{"compound": "Al(acac) adsorbed on Co(0001)", "system": "acac: acetylacetonate", "method": "r²SCAN+rVV10//rev-vdW-DF2", "remark": "the same calculation in rev-vdW-DF2 missed its lab check", "ΔE_form (ref. Al(s), CH4(g), H2O(g), H2(g)) [eV]": 2.97}
{"compound": "Nb-Ir compound NbIr3", "space_group": "Pm-3m", "system": "r2SCAN structure", "method": "LAK + Boltzmann transport with a constant mean free path", "remark": "the same calculation in r2SCAN missed its lab check", "apparent carrier concentration from the magnitude of the mean Hall coefficient at 295 K [×10²² cm⁻³]": 14.0, "μH(295 K) per nm of mean free path [cm²/Vs]": 0.330}
{"compound": "niobium trialuminide", "space_group": "I4/mmm", "system": "Mg atom occupying an Al lattice site, the 4d Al site, D022 structure", "method": "PBEsol", "remark": "not checked against measurements", "formation energy relative to the most stable Mg site in the extreme Al-rich limit, where a native defect has zero formation energy [eV]": 1.31, "formation energy relative to the most stable Mg site in the extreme Nb-rich limit, where a native defect has zero formation energy [eV]": 0.16, "formation energy relative to the most stable Mg site, at the midpoint of the chemical potential range [eV]": 0.16}
{"compound": "monoclinic hafnium oxide", "space_group": "P21/c", "system": "Fe interstitial, charge -1, spin 1/2, about C1 symmetry, nucleus: O with 3 Hf at 2.05 to 2.15 Å, 2.77 Å from the atom with the most spin", "method": "HSE06", "¹⁷O principal hyperfine coupling constant (smallest in magnitude) [MHz]": -11.9, "¹⁷O principal hyperfine coupling constant (middle by magnitude) [MHz]": -12.2, "¹⁷O A-tensor eigenvalue of largest magnitude [MHz]": -22.3, "A_iso^core(¹⁷O) [MHz]": 2.15}
{"compound": "AlH3(N(CH3)3) adsorbed on Al/Sc-terminated Al3Sc(111) precovered with 16.4 Al per nm²", "system": "1.16 nm² cell", "method": "rev-vdW-DF2", "remark": "the surface itself rearranges", "net QTAIM charge on the adsorbate [e]": -0.68, "ΔWF on adsorption [eV]": -1.10, "highest harmonic vibrational frequency of the adsorbate [1/cm]": 3051}
{"compound": "amorphous In-Ga-Zn oxide (In:Ga:Zn = 4:2:3)", "system": "H atom (neighbours In at 1.89 Å (which has 4 O), In at 1.90 Å (5 O); nearest O at 2.60 and 2.81 Å) at an O vacancy holding one H (charge +1; as H on metal; the missing O was bonded to 3 In and 1 Zn; nearest metals In at 2.1 Å, In at 2.3 Å, Zn at 2.4 Å, In at 2.7 Å and Zn at 3.1 Å)", "method": "HSE06 on r²SCAN geometries", "remark": "such values missed their lab check, which had only other elements; a learned potential made the glass", "²H NMR quadrupolar coupling parameter C_Q [MHz]": 0.070, "EFG asymmetry parameter η": 0.10}
{"compound": "second intermediate in the aqueous cleavage of the Si-O bond of SiF2-O in the ring SiF2O(SiH2O)4 (a cluster model of SiO2) by HF2⁻", "system": "3 further explicit waters, etchant at 1 mol/L, associative path; at this point: adduct", "method": "ωB97M-V/SMD//B3LYP-D4", "Si(central)–O(leaving) Wiberg index": 0.47, "partial charge on the central Si from IAO population analysis [e]": 1.94, "IAO charge on the leaving O [e]": -0.97}
{"compound": "SiCl2 adsorbed on amorphous SiO2 with 4.1 OH per nm²", "system": "coverage 0.69 per nm², intact", "method": "RPBE-D3//r²SCAN+rVV10", "remark": "the same calculation in r2SCAN+rVV10 missed its lab check; one small patch, and a learned potential made the glass; the surface is metastable, as it has a lower form; at best metastable, as a reacted form is lower in r2SCAN+rVV10", "electronic adsorption energy ΔE_ads, exothermic negative [eV]": -0.77}
{"compound": "gaseous SiCl3F", "method": "PBE0-D3(BJ)", "d(Si-F) [angstrom]": 1.57, "shortest Si–Cl bond [angstrom]": 2.010, "maximum Si-Cl bond length [angstrom]": 2.02}
{"compound": "amorphous Ta2O5 with 4.7 OH per nm²", "system": "inhibitor layer of pyridine (bound by pyridine → pyridine*), 1.27 nm² cell", "method": "r²SCAN+rVV10", "remark": "this method missed its lab check on layers' densities and losses; one patch of a glass that a learned potential made; the slab has a lower form", "differential adsorption reaction energy per molecule, 0 → 0.8 molecules/nm² (negative = exothermic) [eV]": -1.49}
{"compound": "ZrCl4 adsorbed on Si(111), with one H on each top Si atom", "system": "coverage 0.87 per nm², intact", "method": "RPBE-D3//r²SCAN+rVV10", "remark": "not checked against measurements", "electronic adsorption energy ΔE_ads, exothermic negative [eV]": -0.39}
{"compound": "a single W adatom on bare InP(110)", "system": "including any reaction with the surface", "method": "HSE06+D3(BJ)//r²SCAN+rVV10", "remark": "the same calculation in r2SCAN+rVV10 missed its lab check; it reacts with the surface, and a lower structure may well be missing", "binding energy relative to the free atom (positive = bound) [eV]": 5.01}